Task: estimate the PBE result for the (010) surface of Ga2AlAs3 (space group Imm2) (6.0 Å film).
Answer: electron affinity (EA) 4.9 eV